optB88-vdW gives B$_{2}$Co$_{3}$Zn$_{2}$ (Cmmm, no. 65) (spin polarisation off) a theoretical bandgap of 0.00 eV.